Simulation summary

Formula	System	Functional	Remark	Binding energy Eb of the ruthenium 3d5/2 level with respect to the Fermi energy after calibration to one experimental line [eV]	ΔEB(Ru 3d5/2) relative to the substrate line [eV]	Initial-state Ru 3d5/2 chemical shift referenced to the substrate signal [eV]	Final-state contribution to the Ru 3d5/2 core-level shift relative to the substrate peak [eV]
Ru(0001)-p(2×2)-O (θ = 1/4, hcp sites)	surface Ru atom (bonded to O and 9 Ru, and to Cl of the adsorbate; 1.1 Å below the adsorbate-free surface's top heavy atom; one of 2 alike) beside reacted MoO2Cl2 (split into ClMoO2 (on O and Ru) and Cl (on Ru)), θ = 0.99 nm⁻²	r2SCAN ΔSCF on r2SCAN+rVV10 geometries	its lab check passed, but had no case like this; other products may be lower	280.14	0.15	0.19	-0.04